{"compound": "SrPd₃Al₂", "space_group": "P6/mmm, No. 191", "method": "r2SCAN", "ratio of absorption cross-section to particle volume for a small sphere suspended in water at wavelengths of 400 to 700 nm [μm²/μm³]": 27, "ratio of absorption cross-section to particle volume for a small sphere suspended in water at wavelengths of 700 to 1350 nm [μm²/μm³]": 4.1}
{"compound": "Ag₈Ga₃", "space_group": "C2/m, No. 12", "method": "r2SCAN", "ratio of absorption cross-section to particle volume for a small sphere suspended in water at wavelengths of 400 to 700 nm [μm²/μm³]": 17, "ratio of absorption cross-section to particle volume for a small sphere suspended in water at wavelengths of 700 to 1350 nm [μm²/μm³]": 2.6}
{"compound": "ErCoGa", "space_group": "Pnma", "method": "r2SCAN", "ratio of absorption cross-section to particle volume for a small sphere suspended in water at wavelengths of 400 to 700 nm [μm²/μm³]": 16, "ratio of absorption cross-section to particle volume for a small sphere suspended in water at wavelengths of 700 to 1350 nm [μm²/μm³]": 6.2}
{"compound": "Lu7Pd2Te2", "space_group": "Imm2", "method": "r2SCAN", "ratio of absorption cross-section to particle volume for a small sphere suspended in water at wavelengths of 400 to 700 nm [μm²/μm³]": 22, "ratio of absorption cross-section to particle volume for a small sphere suspended in water at wavelengths of 700 to 1350 nm [μm²/μm³]": 6.5}
{"compound": "Sc₄PdAl₃", "space_group": "P4/mmm, No. 123", "method": "r2SCAN", "ratio of absorption cross-section to particle volume for a small sphere suspended in water at wavelengths of 400 to 700 nm [μm²/μm³]": 17, "ratio of absorption cross-section to particle volume for a small sphere suspended in water at wavelengths of 700 to 1350 nm [μm²/μm³]": 4.4}
{"compound": "Y6InAs2Te3", "space_group": "C2/m", "method": "r2SCAN+rVV10", "ratio of absorption cross-section to particle volume for a small sphere suspended in water at wavelengths of 400 to 700 nm [μm²/μm³]": 14, "ratio of absorption cross-section to particle volume for a small sphere suspended in water at wavelengths of 700 to 1350 nm [μm²/μm³]": 11}
{"compound": "LaCu₂GaSn", "space_group": "P4/nmm, No. 129", "method": "r2SCAN", "ratio of absorption cross-section to particle volume for a small sphere suspended in water at wavelengths of 400 to 700 nm [μm²/μm³]": 19, "ratio of absorption cross-section to particle volume for a small sphere suspended in water at wavelengths of 700 to 1350 nm [μm²/μm³]": 7.5}
{"compound": "V₄CuGaC₂", "space_group": "P-6m2, No. 187", "method": "r2SCAN", "ratio of absorption cross-section to particle volume for a small sphere suspended in water at wavelengths of 400 to 700 nm [μm²/μm³]": 13, "ratio of absorption cross-section to particle volume for a small sphere suspended in water at wavelengths of 700 to 1350 nm [μm²/μm³]": 4.9}
{"compound": "Ba₂PdZn₆", "space_group": "P-3m1, No. 164", "method": "r2SCAN", "ratio of absorption cross-section to particle volume for a small sphere suspended in water at wavelengths of 400 to 700 nm [μm²/μm³]": 26, "ratio of absorption cross-section to particle volume for a small sphere suspended in water at wavelengths of 700 to 1350 nm [μm²/μm³]": 5.0}
{"compound": "BaYCu₁₀", "space_group": "Pmmm, No. 47", "method": "r2SCAN", "ratio of absorption cross-section to particle volume for a small sphere suspended in water at wavelengths of 400 to 700 nm [μm²/μm³]": 27, "ratio of absorption cross-section to particle volume for a small sphere suspended in water at wavelengths of 700 to 1350 nm [μm²/μm³]": 4.1}
{"compound": "Pd8PtAl2", "space_group": "C2/m", "method": "r2SCAN", "ratio of absorption cross-section to particle volume for a small sphere suspended in water at wavelengths of 400 to 700 nm [μm²/μm³]": 16, "ratio of absorption cross-section to particle volume for a small sphere suspended in water at wavelengths of 700 to 1350 nm [μm²/μm³]": 3.6}
{"compound": "CsCl-type YPd", "method": "r2SCAN", "ratio of absorption cross-section to particle volume for a small sphere suspended in water at wavelengths of 400 to 700 nm [μm²/μm³]": 33, "ratio of absorption cross-section to particle volume for a small sphere suspended in water at wavelengths of 700 to 1350 nm [μm²/μm³]": 8.3}
{"compound": "Sn₄SbSeS₂", "space_group": "P2/m, No. 10", "method": "r2SCAN+rVV10", "ratio of absorption cross-section to particle volume for a small sphere suspended in water at wavelengths of 400 to 700 nm [μm²/μm³]": 9.7, "ratio of absorption cross-section to particle volume for a small sphere suspended in water at wavelengths of 700 to 1350 nm [μm²/μm³]": 2.8}
{"compound": "Ca₃NiGa₃Ge₂", "space_group": "P-62m, No. 189", "method": "r2SCAN", "ratio of absorption cross-section to particle volume for a small sphere suspended in water at wavelengths of 400 to 700 nm [μm²/μm³]": 15, "ratio of absorption cross-section to particle volume for a small sphere suspended in water at wavelengths of 700 to 1350 nm [μm²/μm³]": 4.4}
{"compound": "LaY2Rh9", "space_group": "R-3m", "method": "r2SCAN", "ratio of absorption cross-section to particle volume for a small sphere suspended in water at wavelengths of 400 to 700 nm [μm²/μm³]": 12, "ratio of absorption cross-section to particle volume for a small sphere suspended in water at wavelengths of 700 to 1350 nm [μm²/μm³]": 3.1}
{"compound": "BaMgAu₄In₂", "space_group": "R-3m, No. 166", "method": "r2SCAN", "ratio of absorption cross-section to particle volume for a small sphere suspended in water at wavelengths of 400 to 700 nm [μm²/μm³]": 16, "ratio of absorption cross-section to particle volume for a small sphere suspended in water at wavelengths of 700 to 1350 nm [μm²/μm³]": 3.5}
{"compound": "La₄PS₃", "space_group": "Pm-3m, No. 221", "method": "r2SCAN+rVV10", "ratio of absorption cross-section to particle volume for a small sphere suspended in water at wavelengths of 400 to 700 nm [μm²/μm³]": 19, "ratio of absorption cross-section to particle volume for a small sphere suspended in water at wavelengths of 700 to 1350 nm [μm²/μm³]": 30}
{"compound": "Tm3Ir3Ga8", "space_group": "Immm", "method": "r2SCAN", "ratio of absorption cross-section to particle volume for a small sphere suspended in water at wavelengths of 400 to 700 nm [μm²/μm³]": 12, "ratio of absorption cross-section to particle volume for a small sphere suspended in water at wavelengths of 700 to 1350 nm [μm²/μm³]": 5.8}
{"compound": "Ti₂V₃Mo₄", "space_group": "P-3m1, No. 164", "method": "r2SCAN", "ratio of absorption cross-section to particle volume for a small sphere suspended in water at wavelengths of 400 to 700 nm [μm²/μm³]": 11, "ratio of absorption cross-section to particle volume for a small sphere suspended in water at wavelengths of 700 to 1350 nm [μm²/μm³]": 4.0}
{"compound": "MgNi4Ga8", "space_group": "I4/mmm", "method": "r2SCAN", "ratio of absorption cross-section to particle volume for a small sphere suspended in water at wavelengths of 400 to 700 nm [μm²/μm³]": 14, "ratio of absorption cross-section to particle volume for a small sphere suspended in water at wavelengths of 700 to 1350 nm [μm²/μm³]": 4.2}
{"compound": "Ru₃PtGa₄", "space_group": "Pmmm, No. 47", "method": "r2SCAN", "ratio of absorption cross-section to particle volume for a small sphere suspended in water at wavelengths of 400 to 700 nm [μm²/μm³]": 14, "ratio of absorption cross-section to particle volume for a small sphere suspended in water at wavelengths of 700 to 1350 nm [μm²/μm³]": 9.4}
{"compound": "Rb₅GaAs₂", "space_group": "R-3m, No. 166", "method": "r2SCAN+rVV10", "ratio of absorption cross-section to particle volume for a small sphere suspended in water at wavelengths of 400 to 700 nm [μm²/μm³]": 5.5, "ratio of absorption cross-section to particle volume for a small sphere suspended in water at wavelengths of 700 to 1350 nm [μm²/μm³]": 22}
{"compound": "Y8Ge3SeS4", "space_group": "R-3m", "method": "r2SCAN", "ratio of absorption cross-section to particle volume for a small sphere suspended in water at wavelengths of 400 to 700 nm [μm²/μm³]": 16, "ratio of absorption cross-section to particle volume for a small sphere suspended in water at wavelengths of 700 to 1350 nm [μm²/μm³]": 11}
{"compound": "Ca₄AuInN₂", "space_group": "Amm2, No. 38", "method": "r2SCAN", "ratio of absorption cross-section to particle volume for a small sphere suspended in water at wavelengths of 400 to 700 nm [μm²/μm³]": 22, "ratio of absorption cross-section to particle volume for a small sphere suspended in water at wavelengths of 700 to 1350 nm [μm²/μm³]": 8.7}
{"compound": "CaPt₆Al₁₂", "space_group": "R-3m, No. 166", "method": "r2SCAN", "ratio of absorption cross-section to particle volume for a small sphere suspended in water at wavelengths of 400 to 700 nm [μm²/μm³]": 10, "ratio of absorption cross-section to particle volume for a small sphere suspended in water at wavelengths of 700 to 1350 nm [μm²/μm³]": 3.3}
{"compound": "LiAcPt₂Ge₂", "space_group": "P-3m1, No. 164", "method": "r2SCAN", "ratio of absorption cross-section to particle volume for a small sphere suspended in water at wavelengths of 400 to 700 nm [μm²/μm³]": 25, "ratio of absorption cross-section to particle volume for a small sphere suspended in water at wavelengths of 700 to 1350 nm [μm²/μm³]": 5.9}
{"compound": "SrMgZn₁₇", "space_group": "R3m, No. 160", "method": "r2SCAN", "ratio of absorption cross-section to particle volume for a small sphere suspended in water at wavelengths of 400 to 700 nm [μm²/μm³]": 7.7, "ratio of absorption cross-section to particle volume for a small sphere suspended in water at wavelengths of 700 to 1350 nm [μm²/μm³]": 2.6}
{"compound": "In₂Sn₂Bi₃", "space_group": "Cmmm, No. 65", "method": "r2SCAN+rVV10", "ratio of absorption cross-section to particle volume for a small sphere suspended in water at wavelengths of 400 to 700 nm [μm²/μm³]": 7.0, "ratio of absorption cross-section to particle volume for a small sphere suspended in water at wavelengths of 700 to 1350 nm [μm²/μm³]": 1.3}
{"compound": "Y₂InAs", "space_group": "R-3m, No. 166", "method": "r2SCAN+rVV10", "ratio of absorption cross-section to particle volume for a small sphere suspended in water at wavelengths of 400 to 700 nm [μm²/μm³]": 17, "ratio of absorption cross-section to particle volume for a small sphere suspended in water at wavelengths of 700 to 1350 nm [μm²/μm³]": 9.0}
{"compound": "Ca₃PdAl₃Si₂", "space_group": "P-62m, No. 189", "method": "r2SCAN", "ratio of absorption cross-section to particle volume for a small sphere suspended in water at wavelengths of 400 to 700 nm [μm²/μm³]": 15, "ratio of absorption cross-section to particle volume for a small sphere suspended in water at wavelengths of 700 to 1350 nm [μm²/μm³]": 4.7}
{"compound": "CaBi₃O₆", "space_group": "R-3, No. 148", "method": "r2SCAN", "ratio of absorption cross-section to particle volume for a small sphere suspended in water at wavelengths of 400 to 700 nm [μm²/μm³]": 5.5, "ratio of absorption cross-section to particle volume for a small sphere suspended in water at wavelengths of 700 to 1350 nm [μm²/μm³]": 13}
{"compound": "Ca₂Pd₄Ga₃Si", "space_group": "P-4m2, No. 115", "method": "r2SCAN", "ratio of absorption cross-section to particle volume for a small sphere suspended in water at wavelengths of 400 to 700 nm [μm²/μm³]": 30, "ratio of absorption cross-section to particle volume for a small sphere suspended in water at wavelengths of 700 to 1350 nm [μm²/μm³]": 4.0}